Calculated properties

1. the gas-phase reaction NbHF4 → NbF3 + HF: PBE0-D3(BJ) (remark: not checked against measurements; the products need a change of spin) enthalpy of activation, ΔH‡, at T = 298 K for one step 225.8 kJ/mol, entropy of activation at 298 K and 1 bar (one step) 11 J/(mol K)
2. abstraction reaction Al(CH₃)₂Cl + CH₃ → Al(CH₂)(CH₃)Cl + CH₄ in the gas phase: ωB97M-V//ωB97X-D3(BJ) (remark: this method missed its lab check on activation energies) ΔH‡(298 K) relative to separated reactants on the doublet surface 46.8 kJ/mol
3. the gas-phase reaction BMe2(OEt) → BMe2(OH) + C2H4: PBE0-D3(BJ) (remark: not checked against measurements) enthalpy of activation, ΔH‡, at T = 298 K for one step 262.3 kJ/mol, entropy of activation at 298 K and 1 bar (one step) 8 J/(mol K)
4. the gas-phase reaction Hdmap → CH3N(CH3)CH2CHCH2 + H2O, Hdmap: 1-dimethylamino-2-propanol: RPBE//PBE0-D3(BJ) (remark: the same calculation in ωB97M-V missed its lab check on main-group barriers) ΔH‡ at 298 K for one step 240.9 kJ/mol
5. gas-phase reaction Al(N(CH3)2)2(Me-amd) → Al(CH3NC(CH2)NCH3)(N(CH3)2) + HN(CH3)2, Me-amd: N,N'-dimethylacetamidinate: RPBE//PBE0-D3(BJ) (remark: the same calculation in ωB97M-V missed its lab check on main-group barriers; the saddle lies below the separated products) ΔH‡ at 298 K for one step 173.6 kJ/mol
6. gas-phase reaction AsH2(NiPr2) → AsH2(NHiPr) + propene: r2SCAN-D4//PBE0-D3(BJ) (remark: not checked against measurements) enthalpy of activation, ΔH‡, at T = 298 K for one step 245.1 kJ/mol
7. the gas-phase reaction Zr(N(CH3)2)3Cp → Zr(CH3NCH2)(N(CH3)2)Cp + HN(CH3)2: RPBE//PBE0-D3(BJ) (remark: the same calculation in ωB97M-V missed its lab check on main-group barriers; the saddle lies below the separated products) ΔH‡ at 298 K for one step 114.8 kJ/mol
8. gas-phase reaction SiHBr3 → SiBr2 + HBr: ωB97M(2)//PBE0-D3(BJ) (remark: the same calculation in ωB97M-V missed its lab check on main-group barriers) ΔH‡ at 298 K for one step 264.4 kJ/mol
9. gas-phase reaction HCl + SiF(OSiH3)3 → HF + SiCl(OSiH3)3, second reactant: a molecular model of a fluoride; surface modeled: silica: r2SCAN-D4//ωB97X-D3(BJ) (remark: not checked against measurements) ΔH‡(298 K) relative to separated reactants on the singlet surface 148.8 kJ/mol
10. abstraction reaction MoCl₄ + SiH₃ → MoCl₃ + SiH₃Cl in the gas phase: PW6B95-D3(BJ)//ωB97X-D3(BJ) (remark: the same calculation in ωB97M-V missed its lab check on activation energies) enthalpy change from separated reactants to the quartet-path TS at 298 K -50.5 kJ/mol
11. gas-phase reaction Y(EtCp)3 + H2O → Y(EtCp)2(OH) + EtCpH: PBE0-D3(BJ) (remark: not checked against measurements; the saddle lies below the separated products; the barrier from the reactants' complex may be much higher) one-step activation enthalpy at 298 K relative to the separated reactants -2.0 kJ/mol, entropic term ΔS‡ of the one-step barrier at 298 K and 1 bar, measured from separated reactants -161 J/(mol K)
12. the gas-phase protolysis WCl5 + CH3CH(CH3)OH → W(CH3CH(CH3)O)Cl4 + HCl: PBE0-D3(BJ)//ωB97X-D3(BJ) (remark: the same calculation in ωB97M-V missed its lab check on activation energies; strong spin-orbit coupling is left out) ΔH‡(298 K) relative to separated reactants on the doublet surface -22.3 kJ/mol
13. oxidative addition IrCl₃(g) + HCl(g) → IrHCl₄(g): PBE0-D3(BJ)//ωB97X-D3(BJ) (remark: the same calculation in ωB97M-V missed its lab check on activation energies; strong spin-orbit coupling is left out) ΔH‡ (298 K, triplet path, vs. separated reactants) -15.7 kJ/mol
14. gas-phase reaction InMe2(StBu) → InMe2(SH) + Me2C=CH2: PBE0-D3(BJ) (remark: not checked against measurements) enthalpy of activation, ΔH‡, at T = 298 K for one step 228.3 kJ/mol, entropy of activation at 298 K and 1 bar (one step) 36 J/(mol K)
15. the gas-phase oxidative addition Rh(Me-amd)(CO)2 + HCl → RhH(Me-amd)Cl(CO)2, Me-amd: N,N'-dimethylacetamidinate: ωB97M-V//ωB97X-D3(BJ) (remark: this method missed its lab check on activation energies) ΔH‡(298 K) relative to separated reactants on the singlet surface 67.6 kJ/mol
16. gas-phase reaction Hf(NEtMe)4 → Hf(NHMe)(NEtMe)3 + C2H4: ωB97M-V//PBE0-D3(BJ) (remark: not checked against measurements) enthalpy of activation, ΔH‡, at T = 298 K for one step 273.7 kJ/mol, Δ‡G (one step, 298 K, 1 bar) 278 kJ/mol, Δ‡G (one step, 500 K, 1 bar) 279 kJ/mol, Δ‡G (one step, 700 K, 1 bar) 281 kJ/mol